DFT results

Q: What does B2GP-PLYP-D3(BJ)//ωB97X-D3(BJ) give for gaseous CF3OCF=CF2 (name: perfluoro(methyl vinyl ether)) (remark: not checked against measurements)?
A: The anion vertical detachment energy is 2.42 eV.

Q: What does ωB97M-V//ωB97X-D3(BJ) give for gaseous c-C5F8 (name: octafluorocyclopentene) (remark: not checked against measurements)?
A: The anion vertical detachment energy is 2.24 eV.

Q: What does PBE0-D3(BJ)//ωB97X-D3(BJ) give for gaseous CuCp(C2H4) (name: (cyclopentadienyl)(ethylene)copper) (remark: not checked against measurements; the ion is at best metastable)?
A: The anion vertical detachment energy (the anion is rearranged) is 0.75 eV.

Task: estimate the r2SCAN-D4//ωB97X-D3(BJ) result for gaseous Mo(PMe3) (name: (trimethylphosphine)molybdenum) (remark: not checked against measurements).
Answer: anion vertical detachment energy 0.08 eV

Task: estimate the PBE0-D3(BJ)//ωB97X-D3(BJ) result for gaseous ZnEtI (name: ethyliodozinc) (remark: not checked against measurements; probably a little low, as the bonds to iodine come out too short).
Answer: anion vertical detachment energy 1.40 eV

Task: estimate the PBE0-D3(BJ)//ωB97X-D3(BJ) result for gaseous Co(OMe) (name: methoxocobalt) (remark: not checked against measurements).
Answer: anion vertical detachment energy 1.31 eV

Task: estimate the PBE0-D3(BJ)//ωB97X-D3(BJ) result for gaseous ZnMe2(SMe2) (name: (dimethyl sulfide)dimethylzinc) (remark: not checked against measurements; the ion is at best metastable).
Answer: anion vertical detachment energy (the anion is in loosely held pieces) 3.30 eV

Task: estimate the B2GP-PLYP-D3(BJ)//ωB97X-D3(BJ) result for gaseous BMe(PH3) (name: methyl(phosphine)boron) (remark: not checked against measurements).
Answer: anion vertical detachment energy 0.39 eV